First-principles data

When La2Pd5Sn3 intermetallic in No. 72 is calculated with DFT (r2SCAN), the electric field gradient V_zz at La is -1.65 ×10²¹ V/m², the η of the EFG at La is 0.86, the absolute value of eQV_zz/h at the lanthanum nucleus is 8.21 MHz and the La NQR frequency ν_NQR (highest line) is 1.62 MHz.
We ran r²SCAN+rVV10 on V2CS2 in No. 166 and found that its electric field gradient V_zz at S is -6.15 ×10²¹ V/m², its η of the EFG at S is 0.00, its absolute value of eQV_zz/h at the sulfur nucleus is 10.3 MHz and its S NQR frequency ν_NQR (highest line) is 5.16 MHz.
We ran DFT (r2SCAN) on PaNiRh2 intermetallic in No. 123 and found that its electric field gradient V_zz at Ni is -3.94 ×10²¹ V/m², its η of the EFG at Ni is 0.00, its absolute value of eQV_zz/h at the nickel nucleus is 15.4 MHz, its Ni NQR frequency ν_NQR (highest line) is 7.72 MHz, its electric field gradient V_zz at Rh is -11.6 ×10²¹ V/m² and its η of the EFG at Rh is 0.15.
We ran r²SCAN+rVV10 on Tl2InP2S7 in No. 12 and found that its electric field gradient V_zz at Tl is 3.93 ×10²¹ V/m², its η of the EFG at Tl is 0.56, its electric field gradient V_zz at In is -7.87 ×10²¹ V/m², its η of the EFG at In is 0.24, its absolute value of eQV_zz/h at the indium nucleus is 147 MHz and its In NQR frequency ν_NQR (highest line) is 24.4 MHz.